Simulation summary

Ni3AlSi2 (P6/mmm), (20-21) surface, no spin
functional: r²SCAN
surface energy γ: 1.9 J/m²

Mn2AlC (P63/mmc)
functional: PBEsol
maximum on-site magnetic moment: 1.44 μ_B
magnetisation μ_0M: 0.84 T
magnitude of the spin polarization at the Fermi level: 31 %
energy by which FM order is favored over the best competing order: 20 meV per magnetic atom

Co2BeB (P-6m2)
functional: r²SCAN
mean atomic volume: 9 Å³/atom

Al₄Co₅ (I4/mmm), double counting: fixed, bands: pbesol, kelvin: 300
functional: PBEsol+DMFT at 300 K with a fixed double counting
percentage of magnetic-ion-derived states at the poorer edge of the DMFT gap E_g, reported as 0 if E_g is zero or set by a wide band: 0.00 %

RbNbO3 (R-3c)
functional: r²SCAN
E_form: -2.7 eV per atom

SnCo₃Fe₂ (C2/m)
functional: PBEsol+DMFT at 600 K with a fixed double counting, paramagnetic
calculated paramagnetic-phase band gap from dynamical mean-field theory: 0.0 eV
largest unscreened (instantaneous) local moment along one axis within DMFT: 2.49 μ_B
largest screened local moment along one axis from paramagnetic DMFT: 2.13 μ_B

IrLi₄O₄ (C2/m)
functional: r²SCAN
modulus of elasticity in shear: 32 GPa
E: 84 GPa

Ti₂PtO₆ (P2₁/c)
functional: r²SCAN
E_form: -2.4 eV per atom